Simulation summary

Within HSE06, Co$_{2}$Fe [I4/mcm] is found to have a density of states within about 0.2 eV of the Fermi level of 0.332 states/eV per atom, a spin polarisation near the Fermi level of -41.26 % and a largest spin moment on one atom of 2.911 μB.
Within PBEsol, Cu4ZnPb [P-1] (on the lattice of Cu4ZnGe) (remark: doubtful: it relaxed to a cell whose proportions differ from the given one's by over 8%) is found to have a density of states within about 0.2 eV of the Fermi level of 0.253 states/eV per atom.
YPd2Al [P63/mmc] (+2% biaxial strain in the (0001) plane, other dimensions held) was studied in BLYP, where its density of states within about 0.2 eV of the Fermi level equals 0.588 states/eV per atom, its energy relative to the unstrained cell equals 10.34 meV/atom and its mean in-plane stress, positive in tension equals 4.016 GPa.
Ti$_{3}$MoCo$_{2}$Si$_{3}$ [Amm2] (under biaxial strain of -1% in the (001) plane) was studied in r2SCAN+rVV10, where its density of states within about 0.2 eV of the Fermi level equals 0.526 states/eV per atom.